First-principles data

[rev-vdW-DF2//r2SCAN+rVV10] SrF2(111), reaction Sr(CH3)* + F* → Sr vacancy + SrF(CH3)(g) at a top Sr atom (originally bonded to 7 F), 1.29 nm² cell (remark: not checked against measurements): E_des(etch product) = 5.77 eV
[r2SCAN+rVV10//rev-vdW-DF2] CHCHCHCH(C)O* → CHCCHCH(C)O* + H* on Mo(111) (remark: the same calculation in rev-vdW-DF2 missed its lab check): E_TS − E_IS, with the adsorbed reactant as initial state = 0.89 eV